First-principles data

Q: What does PBEsol on r2SCAN geometries give for Sb diffusion by exchange with a vacancy in hexagonal TaN (tantalum nitride) in No. 187 (N-site substitutional–vacancy pair, vacancy also on the N site) (remark: not checked against measurements; a structure wasn't relaxed in its final electronic state)?
A: The Eb(solute–vacancy), with Eb > 0 for attraction is 0.46 eV.

Q: What does DD-PBE0 on HSE06 geometries give for a Ru_{Ti} center in antiferrodistortive strontium titanate (charge +1, spin 3/2, about C1 symmetry, nucleus: Sr with 12 O at 2.66 to 2.85 Å, 3.4 Å from the atom with the most spin, mean of 3 alike) (remark: some of the distortion may be the host's own; the isotropic part lacks core polarization)?
A: The a_iso(⁸⁷Sr) is -0.56 MHz and the ⁸⁷Sr anisotropic hyperfine coupling b (A∥ = a + 2b) is -0.13 MHz.

Task: estimate the r2SCAN on HSE06 geometries result for a Cr_{Ge} center in rutile germanium dioxide (charge -1, spin 3/2, about D2h symmetry, nucleus: O with 3 Ge at 1.87 to 1.92 Å, 3.94 Å from the atom with the most spin, mean of 8 alike) (remark: in a test radical the isotropic part was over 25% off the all-electron value).
Answer: a_iso(¹⁷O) -0.50 MHz and anisotropic ¹⁷O hyperfine coupling constant b (A∥ = a + 2b) -0.21 MHz

Q: What does RPBE on rescaled rev-vdW-DF2 geometries give for Ru(101̄1) with one Ru atom 4.4 Å below the surface replaced by Rh (remark: the same calculation in rev-vdW-DF2 missed its lab check on pure metals)?
A: The energy to replace one ruthenium atom with rhodium using the elemental solids as reservoirs is -0.02 eV.